cubic HfRh₂Zn (Fm3̄m), at the lattice parameters of HfAu₂Zn
functional: HISS
density of states within about 0.2 eV of the Fermi level: 0.156 states/eV per atom
mean Fermi velocity: 4.908 10⁵ m/s